Task: estimate the r2SCAN+rVV10 result for a Cl atom (in BCl2; bonded to B; accepting an H bond from O; one of 2 alike) of the adsorbed product of the step O-H* + BCl3 → O-BCl2* + HCl on hydroxylated α-Al<sub>2</sub>O<sub>3</sub>(0001) surface with 15.3 bridging OH groups per nm² (coverage 0.73 × 10¹⁴ cm⁻²) (remark: the product may have lower forms).
Answer: length of the Cl–B bond 1.80 Å, H-bond distance as acceptor, measured to the H on the donor O 2.26 Å and perpendicular height above the outermost heavy atom of the adsorbate-free substrate 2.6 Å

Task: estimate the r2SCAN+rVV10 result for a Cl atom (bonded to B, and to Cu of the surface; one of 3 alike) of intact adsorbed BCl3 on bare Cu(111) surface (coverage 1.14 × 10¹⁴ cm⁻²).
Answer: length of the Cl–B bond 1.87 Å, Cl–Cu bond length to the surface 2.45 Å and perpendicular height above the outermost heavy atom of the adsorbate-free substrate 2.5 Å